At the DFT-PBEsol level, Zn5SSe4 (R3m) (+2.4% biaxial strain in the (11-20) plane) shows a volume of 22.4 Å³ per atom.